Calculated properties

Formula, Symmetry, Case, Functional, Valence band maximum below the vacuum level [eV]
Pb5S4Te, I4/m, "(110) surface, 6.7 Å film", DFT-PBEsol, 4.2
BSb, -, atomically thin sheet, DFT-PBEsol, 4.6
rock-salt PbSe, Fm-3m, "(110) surface, 8.8 Å film", DFT (r2SCAN), 4.8
BaCO3, Pnma, "(001) surface, 4.4 Å film", DFT (LDA), 4.8